Calculated properties

According to r2SCAN + harmonic transition-state theory, a regular Si-N bond near the interface of Si4O5N2 on Si(001) (0.9 Å into the Si from interface 1, total charge 0, reaction: Si-N + H2O → Si-OH + H-N) (remark: one path at one site in one model; an end point may not be fully relaxed; only H's modes are counted, with one too many at the saddle; no tunnelling; not checked against measurements) has a forward H/D kinetic isotope effect at 125 °C of 1.1, a forward H/D kinetic isotope effect at 400 °C of 1.1, a factor by which the reverse reaction is faster with hydrogen than with deuterium at 125 °C of 1.0 and a factor by which the reverse reaction is faster with hydrogen than with deuterium at 400 °C of 1.0.

According to LAK on r2SCAN geometries, a Zn atom (bonded to 4 O; 3.86 Å from the defect) at an O vacancy with one H 2.8 Å away (charge -1; as H on metal; the missing O was bonded to 3 Ga; the metals nearest to the vacant site are Ga at 1.5 Å, Ga at 1.6 Å, Ga at 2.5 Å, Zn at 3.3 Å and Zn at 3.7 Å) in amorphous Ga-Zn oxide (Ga:Zn = 1:2) (remark: such values missed their lab check; a learned potential made the glass; metals trap two of the electrons, and in HSE06 such forms are almost never as stable as charge +1) has a C_Q(⁶⁷Zn) of 28.2 MHz.

At the DD-r2SCAN level, a C substitutional on O neighboring a K interstitial defect in low quartz (SiO₂) (net magnetization 2 μB (q = +1), 1 μB (q = 0), metastable geometry for q = +1) (remark: one vibration describes it poorly; the carrier changes its orbital on the way; from an extrapolated curve; such barriers missed their lab check, and real ones can be far lower) shows a height of the crossing point above the initial-state minimum in the configuration coordinate diagram, hole capture at q = 0 of 0.72 eV.

At the transition-state theory on r2SCAN+rVV10 level, a single Mo adatom at a type-A step edge (square microfacet) of Au(111) (remark: this method missed its lab check on barriers; the adatom is metastable, as it's lower once it enters or rearranges the surface) shows a hopping rate per path along the step edge, at its foot, at 25 °C of 27000 s⁻¹, a hopping rate per path along the step edge, at its foot, at 100 °C of 1.2e+06 s⁻¹, a hopping rate per path along the step edge, at its foot, at 250 °C of 8.3e+07 s⁻¹ and a hopping rate per path along the step edge, at its foot, at 400 °C of 8.9e+08 s⁻¹.

At the LAK on r2SCAN geometries level, an H atom (neighbours Ga at 1.59 Å (which has 4 O), Ga at 1.87 Å (4 O); nearest O at 2.28 and 2.57 Å) at an O vacancy holding one H (charge +1; as H on metal; the missing O was bonded to 3 Ga; nearest metals Ga at 1.8 Å, Ga at 2.0 Å, Ga at 2.1 Å, Ga at 3.1 Å and Ga at 3.6 Å) in amorphous In-Ga oxide (In:Ga = 1:5) (remark: such values missed their lab check, which had only other elements; a learned potential made the glass) shows a C_Q(²H) of 0.093 MHz and a ηQ of 0.14.

At the optB86b-vdW level, a 5-layer stack of H-MoTe2 in AbA CaC BcB CaC AbA stacking (sites labeled bottom to top, uppercase for anions and lowercase for cations) (remark: not checked against measurements) shows a VBM relative to the vacuum level above of -5.022 eV and a conduction band edge with respect to the vacuum level above the slab of -4.186 eV.

At the r2SCAN+rVV10//rev-vdW-DF2 level, Al/Ru-terminated RuAl(110) with adsorbed CH₃N(CH)CH (remark: the same calculation in rev-vdW-DF2 missed its lab check; the slab's lower magnetic state isn't used) shows a formation energy referenced to gas-phase CH₄, NH₃ and H₂ of 3.40 eV.

According to CCSD(T)//ωB97X-D3(BJ), the gas-phase ion-pair dissociation e⁻ + ZrCl₄(OH₂) → ZrCl₃(OH₂)⁺ + Cl⁻ + e⁻ (remark: not checked against measurements) has a thermochemical reaction threshold ΔE(0 K) of 7.65 eV.

At the r2SCAN ΔSCF level, a B substitutional on Si neighboring a Sb substitutional on Si in zincblende Si₀.₅Ge₀.₅ in F-43m (an ordered alloy, charge 0, atom: Ge with 1 B at 2.12 Å, 2 Si at 2.42 Å and 1 Sb at 2.64 Å, 2.1 Å from the defect) (remark: such values missed their lab check; one k-point can split like atoms by about 0.3 eV) shows a Ge 2p core-electron binding energy shift (ΔCEBE) relative to the pristine lattice of 0.16 eV, an initial-state contribution to the Ge 2p core-level shift relative to the perfect crystal of 0.15 eV and a screening contribution to the Ge 2p binding-energy shift with respect to the pristine crystal of 0.01 eV.

At the rev-vdW-DF2 level, the sublimation 1/2 In2(C2H6NO)2(Et)4(s) → InC6H16NO(g) (C2H6NO has SMILES NCC[O-]) (P21/c molecular solid, 2 f.u. in each primitive cell, hypothetical packing borrowed from the analogous aluminum compound) (remark: this method missed its lab check on differences between like compounds; probably too high, as the crystal has no thermal expansion or disorder) shows a ΔS_sub(298 K, 1 bar) of 218 J/(mol K).

At the TASK on r2SCAN geometries level, W_Sn-doped Zn₂SnO₄ (P₄₁₂₂) at 25% site fraction, 3.1×10²¹ W/cm³ (neutral dopants on a regular lattice, r2SCAN cell of the dopant-free crystal, SOC off) (remark: not checked against measurements) shows an atom-projected weight of W at the conduction band edge EC of 6.7 % and a difference in conduction band edge energy between spin channels (minority minus majority) of 0.073 eV.

According to r2SCAN+rVV10, one H2O molecule in amorphous LaAlO3 (at one cell's lowest site, centred 2.4 Å from the nearest atom of the undisturbed glass, closest contact H to O 1.48 Å) (remark: not checked against measurements; a learned potential made the glass; for the intact gas, which may also react with the glass) has an energy of solution from the gas phase (negative if energetically favourable) of -0.72 eV and an E_sol(with ZPE) − E_sol(without ZPE) of 0.10 eV.

According to binary-encounter-Bethe (BEB) theory on G0W0 levels//ωB97X-D3(BJ), gaseous In(OAc) (name: (acetato)indium) (remark: not checked against measurements) has an incident electron energy at maximum ionization cross section of 84 eV.

At the DD-r2SCAN level, a Hf vacancy neighboring an O vacancy in baddeleyite-type HfO₂ (oxygen site having 3 hafnium neighbours, mean distance 2.08 Å, excess of spin-up over spin-down worth 1 μB at charge -1 and 0 μB at charge -2) (remark: one charge is never the lowest (negative U); such values missed their lab check) shows a full width at half maximum of the emission band at 0 K for electron capture at charge -1 of 0.60 eV.

At the HSE06 on r2SCAN geometries level, an O atom (of a hydroxyl; neighbours Ga at 2.01 Å (which has 5 O), In at 2.13 Å (5 O), In at 2.44 Å (6 O); H at 0.982 Å; 0.98 Å from the defect) at interstitial H (charge -1; as a hydroxyl; nearest metals Ga at 2.3 Å, Ga at 2.5 Å, In at 2.6 Å, Ga at 2.6 Å and In at 2.9 Å) in indium gallium oxide (amorphous, 1 In per 1 Ga) (remark: such values missed their lab check; a learned potential made the glass; metals trap two of the electrons, and in HSE06 such forms are almost never as stable as charge +1; includes a lasting rearrangement of the glass) shows a ¹⁷O quadrupolar coupling constant C_Q of -5.67 MHz and a ηQ of 0.58.

According to B2GP-PLYP-D3(BJ)//ωB97X-D3(BJ), the gas-phase ion-pair formation e⁻ + InH(NMe2)2 → InH(NMe2)⁻ + NMe2⁺ (rearranged) + e⁻ (remark: not checked against measurements) has a thermochemical reaction threshold ΔE(0 K) of 6.62 eV.

According to DD-PBE0, substitutional N on the O site in amorphous Ga-Zn-O (Ga:Zn = 1:1) (O site originally coordinated by two Ga at 1.85 and 1.89 Å and one Zn at 1.97 Å) (remark: a learned potential made the glass; not checked against measurements, and a related check on crystals missed; a single hole may be bound too weakly; one site in one model; includes a lasting rearrangement of the glass) has an effective U parameter (correlation energy) of 0.18 eV.

At the DFT (r2SCAN) level, an O atom (neighbours Ga at 1.93 Å (which has 5 O), In at 2.18 Å (6 O), In at 2.20 Å (6 O), In at 2.23 Å (5 O); 3.97 Å from the defect) at an O vacancy with one H 2.0 Å away (charge -1; as H on metal; the missing O was bonded to 3 In; the metals nearest to the vacant site are In at 1.7 Å, In at 1.7 Å, In at 2.2 Å, Ga at 3.6 Å and Ga at 3.6 Å) in amorphous InGaZnO_x (In/Ga/Zn molar ratio 3/1/2) (remark: not checked against measurements; a learned potential made the glass; metals trap two of the electrons, and in HSE06 such forms are almost never as stable as charge +1; without the cell's charged background, about 0.2 eV higher per unit of positive charge; with the core hole its sign may differ) shows an O 1s binding energy shift without final-state effects, relative to the O average in the defect-free film of -0.34 eV and an O 1s binding energy shift in the initial-state approximation, relative to the same atom without the defect of -0.52 eV.

According to G0W0@ωB97X-D3(BJ)//ωB97X-D3(BJ), gaseous ZnMe(hmds) (name: (bis(trimethylsilyl)amido)(methyl)zinc) has a negative of the energy of occupied level 1 relative to vacuum, counted from the highest, degenerate levels grouped of 8.8 eV.

According to RPBE//rev-vdW-DF2, the reaction (CH3)2NNH2* → CH3N(CH2)NH2* + H* on Mo(110) precovered with 1.1 PhMe per nm² (1.75 nm² cell) (remark: any barrier to entering the layer is left out) has a transition-state energy relative to the gas-phase reactant of 0.27 eV.

At the rev-vdW-DF2 level, a bilayer of GaSe-type Ga2SeTe (Se-Ga-Ga-Te from the bottom) sliding from AbbA BaaB to AbbA CbbC stacking (sites labeled bottom to top, uppercase for anions and lowercase for cations) (remark: not checked against measurements; sensitive to the choice of valence shells) shows an interlayer binding energy (in AbbA CbbC stacking) of 15.95 meV/Å², an Eb,slide out of AbbA CbbC stacking of 19.78 meV per unit cell, a sliding barrier per area (out of AbbA CbbC stacking) of 1.467 meV/Å², an energy barrier to sliding out of AbbA BaaB stacking of 14.11 meV per unit cell and a peak interlayer shear stress (out of AbbA CbbC stacking) of 325 MPa.

At the r2SCAN with HSE06 band edges level, a Pd substitutional on Ga in CuAu-ordered Ga₀.₅Al₀.₅As in P-4m2 (chemically ordered alloy) shows a most positive stable charge state of 1 e and a lowest stable charge state q of -2 e.

According to r2SCAN + Kubo-Greenwood on PBEsol geometries, randomly distributed substitutional C on Mo sites in Mo₃Si in Pm-3n (c = 6.2/100 per lattice site, or 8% relative to Mo sites only, static ions, directional average) (remark: many defects may have changed form on relaxing) has a residual electrical resistivity of 91.0 μΩ·cm and a specific residual resistivity of the defects ρ0/c of 15 μΩ cm per % of sites.

At the r2SCAN+rVV10 level, Hf(NMe2)4 adsorbed on fluorinated bixbyite In2O3(111), with 10.1 F per nm² (coverage 0.56 × 10¹⁴ cm⁻², molecular state) (remark: the gap nearly closes, so it's sensitive to the cell and method; one of several forms of this termination; a bond of the surface opens) shows a minimum N-In distance between adsorbate N and surface In of 2.24 Å, a minimum Hf-F distance between adsorbate Hf and surface F of 2.14 Å, a largest change in d(Hf–N) from the free to the adsorbed molecule of 0.210 Å, a largest change in d(C–N) from the free to the adsorbed molecule of 0.037 Å and a largest change in d(C–H) from the free to the adsorbed molecule of -0.015 Å.